DFT results

Compound & Symmetry & Case & Functional & Remark & Eem for electron capture at q = +3 (vertical, if radiative) [eV] & Vertical photoionisation energy for electron release from charge state +2 [eV] \\
\hline
monoclinic HfO2 & P21/c & interstitial H next to interstitial N, net spin 1 μB at charge +3 and 0 μB at charge +2, in a metastable form at charge +2 & HISS & the pair isn't bound at some charges; such values missed their lab check & 2.04 & 6.16 \\